antipolar orthorhombic (Pbca) Hf0.5Zr0.5O2 with Ge on 6.25% of the cation sites, clamped to the polar phase's (001) plane at +1% biaxial strain, in its own lowest orientation, one quasi-random Hf15Zr15Ge2O64 cell
functional: r2SCAN+rVV10
average Bader charge per Ge atom: 2.47 e
average Bader charge per Hf atom: 2.73 e
average Bader charge per Zr atom: 2.69 e
average Bader charge per O atom: -1.35 e

gaseous Cr(triaz)3, triaz: 1,3-diisopropyltriazenido
functional: PBE0-D3(BJ)
dipole moment: 0.23 D
highest occupied molecular orbital (HOMO) energy: -5.89 eV
computed HOMO–LUMO gap: 4.73 eV
ZPE correction to the electronic energy: 1617.0 kJ/mol
S° at T = 298 K: 879 J/(mol K)
strongest IR band position (harmonic): 1418 cm^-1

indium zinc oxide (amorphous, 1 In per 3 Zn), O atom (bonded to 2 In and 2 Zn; to 3 In and 2 Zn without the defect; 2.88 Å from the defect) at an O vacancy (charge 0; the missing O was bonded to 1 In and 3 Zn; nearest metals Zn at 1.7 Å, Zn at 1.9 Å, In at 2.2 Å, Zn at 2.4 Å and Zn at 3.1 Å)
functional: HSE06 on r2SCAN geometries
remark: such values missed their lab check; a learned potential made the glass; it may ionize in a larger cell
¹⁷O C_Q: 1.33 MHz

the aqueous cleavage of the Si-Si bond of Si(OH)3-SiH3 (a cluster model of silicon) by NH3, 3 further explicit waters, etchant at 1 mol/L, an alternative to the lowest path found, associative path
functional: LC-ωPBE-D3(BJ)/SMD//B3LYP-D4
remark: this method missed its lab check
activation free energy at 25 °C (largest rise from the reactants or any earlier minimum): 113.7 kJ/mol

interstitial C at the Σ7 (321)[-111] symmetric tilt grain boundary in CsCl-type RuAl, 1.0 solute atoms/nm²
functional: r²SCAN
remark: not checked against measurements
segregation energy from the same sort of site in bulk RuAl (negative if bound) at the most stable site: -1.19 eV

alpha-Ga2O3 (R-3c), Zr on Ga's site, charge +1, no free-carrier scattering, 1e20 defects/cm³, averaged over directions
functional: r2SCAN + T-matrix and Boltzmann transport
remark: this method missed its lab check on dopants that give free carriers; the defect's scattering is probably a little low
phonon thermal conductivity k_ph at 300 K for a Casimir length of 20 nm: 5.61 W/m-K
phonon thermal conductivity k_ph at 300 K for a Casimir length of 100 nm: 8.57 W/m-K
phonon thermal conductivity k_ph at 300 K for a Casimir length of 1000 nm: 12.6 W/m-K

N on O's site in amorphous InGaZnO4 (cooled at 3 K/ps), at an O site originally bonded to Zn at 1.99 Å, In at 2.03 Å, In at 2.05 Å
functional: r²SCAN
remark: a learned potential made the glass; not checked against measurements, and a related check on crystals missed; a single hole may be bound too weakly; one site in one model
effective electron correlation energy (U): 0.48 eV

solid C4H9F3Si (SMILES C[Si](C)(C)C(F)(F)F), molecular crystal, space group P21/m, 2 formula units per primitive cell
functional: r2SCAN+rVV10//rev-vdW-DF2
remark: the same calculation in rev-vdW-DF2 missed its lab check on differences between like compounds; melting and decomposition are ignored
log10(p_vap/Pa) at -100 °C: -2.2
log10(p_vap/Pa) at -50 °C: 1.5
log10(p_vap/Pa) at 0 °C: 3.8
log10(p_vap/Pa) at 25 °C: 4.6
solid–vapour equilibrium temperature at 1 Torr: 235 K

gaseous NEt2⁺, singlet, rearranged, cation of: diethylaminyl radical
functional: ωB97X-D3(BJ)
Hirshfeld charge on N: 0.01 e

Ni(CH3N(CH3)CH2CHN(CH3)CH3) adsorbed on Al/Ni-terminated NiAl(110)
functional: optB88-vdW//rev-vdW-DF2
remark: the same calculation in rev-vdW-DF2 missed its lab check
formation energy referenced to solid Ni and gas-phase CH4, NH3 and H2: 5.20 eV

aqueous oxidation of the Si-Si bond of SiH2-SiH2 in the ring SiH2(SiH2)3 (a cluster model of amorphous silicon) by peracetic acid, stepwise oxidation mechanism, 3 additional explicit waters, etchant concentration 1 mol/L
functional: PBE0-D3(BJ)/SMD//B3LYP-D4
remark: this method missed its lab check
activation free energy at 25 °C (largest rise from the reactants or any earlier minimum): 80.6 kJ/mol
common logarithm of the transition-state theory (TST) rate per bond per second in 1 molar etchant at 25 °C: -1.3

gaseous InMe2(O2CH)⁺, doublet, cation of: (formato)dimethylindium
functional: ωB97X-D3(BJ)
maximum Hirshfeld spin population on a single CH3 ligand: 0.75
Hirshfeld spin population on the formato ligand: 0.02

isolated system of one neutral magnesium atom and one neutral lutetium atom, most stable electronic state found, E = 0 for the dissociated atoms
functional: scalar-relativistic PBE0
remark: not checked against measurements
pair potential V(r) at r = 1.2 Å: 48.72 eV
pair potential V(r) at r = 1.3 Å: 33.58 eV
pair potential V(r) at r = 1.4 Å: 23.35 eV
pair potential V(r) at r = 1.5 Å: 16.58 eV
pair potential V(r) at r = 1.6 Å: 12.03 eV
pair potential V(r) at r = 1.8 Å: 6.644 eV

amorphous Al2O3 with 7.2 OH per nm², HfCl4 adsorbed on a full inhibitor layer of acetic acid (bound by AcOH + OH* → C2H3O2* + H2O; 5.4 per nm²), less one molecule per cell,, 1.11 nm² cell
functional: transition-state theory on r2SCAN+rVV10
remark: not checked against measurements; one patch of a glass that a learned potential made; the reference layer relaxed to a lower form; the slab has a lower form; with estimated vibrations
activation energy for molecular desorption from the Arrhenius equation at 250 °C: 1.75 eV
log10 of the pre-exponential factor for molecular desorption in s⁻¹ at 250 °C: 18.2
log10 of the molecular desorption rate constant in s⁻¹ at 150 °C: -2.7
log10 of the molecular desorption rate constant in s⁻¹ at 250 °C: 1.3
log10 of the molecular desorption rate constant in s⁻¹ at 350 °C: 4.0

diamond cubic Si (Fd-3m, cubic), W interstitial defect, charge +1, spin 1/2, about C3v symmetry, nucleus: Si with 4 Si at 2.34 to 2.38 Å and 1 W at 2.50 Å, 2.5 Å from the atom with the most spin
functional: PBEsol on HSE06 geometries
remark: sensitive to the k-mesh
Voronoi spin population of the atom: 0.019 electrons

Zr (P63/mmc), extrinsic stacking fault on (0001)
functional: r²SCAN
remark: rough
expansion normal to the fault plane: 0.06 angstrom